When an O atom (bonded to 2 In and 1 Ga; 3.70 Å from the defect) at interstitial H (charge -1; as a hydroxyl; nearest metals Ga at 2.3 Å, In at 2.7 Å, In at 2.8 Å, In at 2.9 Å and In at 3.1 Å) in amorphous In-Ga oxide (In:Ga = 3:1) is calculated with LAK on r2SCAN geometries (remark: such values missed their lab check; a learned potential made the glass; metals trap two of the electrons, and in HSE06 such forms are almost never as stable as charge +1; includes a lasting rearrangement of the glass), the ¹⁷O NMR quadrupolar coupling parameter C_Q is 5.15 MHz.
When the gas-phase silylation Rh(MeCp)(chd) + SiH4 → Rh(SiH3)(chd) + MeCpH (MeCpH: 1-methylcyclopentadiene, chd: 1,3-cyclohexadiene) is calculated with ωB97X-D3(BJ), the d(Rh-C) for the reacting bond of reactant 1 is 2.20 Å, the MBO(Rh–C) for the reacting bond in the first reactant is 1.85, the atomic charge of Rh in the first reactant from Hirshfeld population analysis is 0.33 e, the length of the reacting H–Si bond in the second reactant is 1.48 Å and the MBO(H–Si) for the reacting bond in the second reactant is 0.96.
When N incorporated on the O sublattice adjacent to Al incorporated on the Si sublattice (N_O–Al_Si) in ZrSiO4 (I41/amd) (charge +3, spin 1/2, about C1 symmetry, nucleus: Zr with 8 O at 2.08 to 2.65 Å, 3.44 Å from the atom with the most spin) is calculated with HSE06 (remark: the isotropic part is numerically unsure by about 3 MHz; the isotropic part lacks core polarization), the zirconium-91 principal hyperfine coupling (smallest in magnitude) is -2.06 MHz, the zirconium-91 principal hyperfine coupling (intermediate in magnitude) is -2.35 MHz and the A(⁹¹Zr) principal value (largest in magnitude) is -7.17 MHz.
When Re incorporated on the Ga sublattice (Re_Ga) in ordered Ga0.125Al0.875N (Cm) (atomically ordered alloy) is calculated with r2SCAN with HSE06 band edges (remark: spin-orbit coupling matters here, and is left out; less sure for a partly filled d or f shell; an unsure finite-size correction; the host's gap may be too narrow), the (+3/+2) charge transition level above the VBM is 0.61 eV and the (+3/+2) charge transition level below the CBM is 4.61 eV.